Calculated properties

Crystal & Symmetry & System & Method & Electron affinity [eV] \\
\hline
tetragonal AgHg$_2$AlS$_4$(001) surface & I$\bar{4}$2m & terminated by a half-occupied layer of Hg, with 2 S beneath, from the bulk band edges & hybrid DFT (HSE06) & 4.6 \\
monoclinic Na$_4$P$_4$O$_8$N$_4$H$_4$·2H$_2$O(100) surface & C2/c & terminated by a half-occupied layer of Na$_2$H$_2$, with O beneath, from the bulk band edges & hybrid DFT (HSE06) & 0.3 \\
tetragonal Ag$_2$CuVTe$_4$(111) surface & P$\bar{4}$2m & V-terminated, with Te beneath, from the bulk band edges & r2SCAN+rVV10 & 4.0 \\
triclinic Cu$_4$P$_3$Se$_4$(100) surface & P$\bar{1}$ & Cu-terminated, with P beneath, from the bulk band edges & hybrid DFT (HSE06) & 4.0 \\
gamma0-lithium zinc orthosilicate(021) surface & - & terminated by 2 Li, with 2 O beneath, from the bulk band edges & hybrid DFT (HSE06) & 1.5 \\
tetragonal potassium tetrafluoroargentate (KAgF$_4$) & I4/mcm & (112) surface, F-terminated, with 2 F beneath, from the bulk band edges & DFT (r2SCAN) & 6.5 \\
ZnBeTe2 & Pmn21 & (010) surface, ending in Te over Zn, from the bulk band edges & hybrid DFT (HSE06) & 2.8 \\
rhombohedral Mg$_2$ScNbO$_6$(11$\bar{2}$0) surface & R3 & O-terminated, with O and O beneath, from the bulk band edges & hybrid DFT (HSE06) & 2.7 \\
fluorite-type cobalt difluoride(110) surface & - & CoF$_2$-terminated, with CoF$_2$ beneath, from the bulk band edges & r2SCAN+U & 2.2 \\
orthorhombic ordered Mg$_{0.25}$Zn$_{0.75}$O(100) surface & Pmn2$_1$ & MgZnO$_2$-terminated, with Zn$_2$O$_2$ beneath, from the bulk band edges & hybrid DFT (HSE06) & 3.4 \\
ScSe2 & C2/m & (201) surface, ending in Se over Se and Sc, from the bulk band edges & hybrid DFT (HSE06) & 5.3 \\
monoclinic Ga$_4$SnO$_8$(001) surface & C2/m & O-terminated, with Ga beneath, from the bulk band edges & DFT (r2SCAN) & 5.5 \\